Simulation summary

Formula & Symmetry & Case & Theory & Result \\
\hline
TiCuSrH$_{6}$ & F-43m & - & BLYP & density of states within about 0.4 eV of the Fermi energy 0.560 states/eV per atom; degree of spin polarisation around E$_{F}$ 75.16 %; largest atomic spin magnetic moment 0.760 μ_B \\
La2Cu2O5 & Pbam & B substituting for Cu, 1 in 8 & DFT (PBEsol) & density of states within about 0.4 eV of the Fermi energy 0.177 states/eV per atom \\
MnPdP & P4/nmm & neutral Pd vacancy, 24-atom cell & TM & density of states within about 0.4 eV of the Fermi energy 0.465 states/eV per atom; degree of spin polarisation around E$_{F}$ -39.91 %; total magnetization of the cell 15.64 μ_B; largest atomic spin magnetic moment 2.085 μ_B \\
W$_{3}$TaSe$_{8}$ & Imm2 & Br$_{Se}$ center (site 4 of 4), sublattice concentration 1/16 & r2SCAN meta-GGA & density of states within about 0.4 eV of the Fermi energy 0.184 states/eV per atom \\
IrMg$_{6}$ & Cmcm & C$_{i}^{×}$ center, 42-atom supercell & mBEEF & density of states within about 0.4 eV of the Fermi energy 0.413 states/eV per atom \\
PdRuSi$_{4}$ & R-3m & Ru$_{Pd}^{×}$ center, 24-atom supercell & r2SCAN meta-GGA & density of states within about 0.4 eV of the Fermi energy 0.437 states/eV per atom \\
SnZrHf & Pnma & - & r²SCAN+SOC & density of states within about 0.4 eV of the Fermi energy 0.756 states/eV per atom \\
Al$_{4}$AuRu$_{3}$ & Pmmm & Si$_{Al}$ center (next to 6 Al and 8 Ru), sublattice concentration 1/16 & r²SCAN-L & density of states within about 0.4 eV of the Fermi energy 0.211 states/eV per atom \\
La$_{4}$Mg$_{3}$Ge & P4/mmm & - & HSE06 hybrid DFT & density of states within about 0.4 eV of the Fermi energy 0.743 states/eV per atom \\
Rh$_{5}$FeTi$_{2}$B$_{2}$ & P4/mbm & - & DFT (PBEsol) & density of states within about 0.4 eV of the Fermi energy 0.745 states/eV per atom; degree of spin polarisation around E$_{F}$ -31.07 %; largest atomic spin magnetic moment 3.100 μ_B \\
Ag4Sn3Se8 & R-3m & - & DFT-LDA & density of states within about 0.4 eV of the Fermi energy 0.320 states/eV per atom \\
Nb$_{2}$TiN$_{3}$ & P-6m2 & - & DFT (PBEsol) & density of states within about 0.4 eV of the Fermi energy 0.438 states/eV per atom \\